TiSiO4 (space group #30) / SevenNet-0+D3(BJ) (machine-learned potential) / frequency of the lowest Γ-point optical mode (negative values denote imaginary frequencies): 170.9 1/cm
La2Rh3Ni (space group #166) / DFT (PBEsol) / frequency of the lowest Γ-point optical mode (negative values denote imaginary frequencies): 74.90 1/cm / ρab (phonon-limited, 300 K): 28.83 micro-ohm cm / phonon-limited electrical resistivity ρc at 300 K: 33.56 micro-ohm cm / dimensionless electron–phonon coupling λel-ph: 0.260 / electron mean free path at 300 K: 6.063 nm
Zr2TiNiSi4 (space group #6) / DFT (PBEsol) / frequency of the lowest Γ-point optical mode (negative values denote imaginary frequencies): 129.4 1/cm / dimensionless electron–phonon coupling λel-ph: 0.578 / electron mean free path at 300 K: 3.288 nm
MgPtCuSn (space group #216) / r2SCAN meta-GGA / frequency of the lowest Γ-point optical mode (negative values denote imaginary frequencies): 73.60 1/cm
paramontroseite VO2 (space group #62) / DFT (PBEsol) / frequency of the lowest Γ-point optical mode (negative values denote imaginary frequencies): 55.34 1/cm
Cu4Si (space group I4/m), +2.25% uniaxial strain along [001], other dimensions held / r2SCAN meta-GGA / frequency of the lowest Γ-point optical mode (negative values denote imaginary frequencies): 125.5 1/cm
Rh5Ge3 (space group Cmmm), on the lattice of Rh5Sn3 / DFT (PBEsol) / frequency of the lowest Γ-point optical mode (negative values denote imaginary frequencies): -89.63 1/cm
V6Mo3ZnW2 (space group #71) / HSE06 hybrid DFT / frequency of the lowest Γ-point optical mode (negative values denote imaginary frequencies): 114.6 1/cm
Ba2AgAu4As3 (space group P-4m2), on the lattice of Ba2AgAu4Sb3 / PET-OMAD-S (machine-learned potential) / frequency of the lowest Γ-point optical mode (negative values denote imaginary frequencies): -30.68 1/cm
Ba4N2HI (space group R-3m), +2.25% uniaxial strain along [0001], other dimensions held / r2SCAN meta-GGA / frequency of the lowest Γ-point optical mode (negative values denote imaginary frequencies): 22.23 1/cm / mean electronic dielectric constant ε∞: 5.567 / long-wavelength refractive index n∞ averaged over polarisation directions: 2.359
La2Y2PSbBi2 (space group #10), +2.4% equibiaxial strain in (100), other strain components zero / DFT (PBEsol) / frequency of the lowest Γ-point optical mode (negative values denote imaginary frequencies): 52.15 1/cm
Ba2LaTaO6 (space group #12), under an applied pressure of 5 GPa / PET-MAD-S 1.6 (machine-learned potential) / frequency of the lowest Γ-point optical mode (negative values denote imaginary frequencies): 56.19 1/cm